DFT results

crystal  system  theory  remark  result
c-In$_2$O$_3$  zirconium-for-indium substitution (Zr$_\text{In}$), C2-symmetric In site, charge +1, no free-carrier scattering, 1e20 defects/cm³  HSE06 (partly with r2SCAN force constants) + T-matrix and Boltzmann transport  the same calculation in r2SCAN missed its lab check on dopants that give free carriers  mean phonon-defect scattering rate τ⁻¹ at 0.5 THz from the mass perturbation V$_M$ alone 0.00062 ns⁻¹; mean phonon-defect scattering rate τ⁻¹ at 1 THz from the mass perturbation V$_M$ alone 0.0098 ns⁻¹; mean phonon-defect scattering rate τ⁻¹ at 1.5 THz from the mass perturbation V$_M$ alone 0.051 ns⁻¹; mean phonon-defect scattering rate τ⁻¹ at 2 THz from the mass perturbation V$_M$ alone 0.18 ns⁻¹; mean phonon-defect scattering rate τ⁻¹ at 3 THz from the mass perturbation V$_M$ alone 1.2 ns⁻¹; mean phonon-defect scattering rate τ⁻¹ at 4 THz from the mass perturbation V$_M$ alone 5.3 ns⁻¹
SiH$_2$I$_2$(a) → SiH$_2$I(a) + I(a) on the Si-terminated (111) face of CoSi$_2$  -  optB88-vdW//rev-vdW-DF2  not checked against measurements  reaction energy E$_{rxn}$, non-interacting separate adsorbates -1.15 eV